{"formula": "hcp Al", "sg": "P63/mmc", "case": "at 5 GPa", "xc": "RPA@r2SCAN", "enthalpy difference with respect to bcc [meV per atom]": -87.62}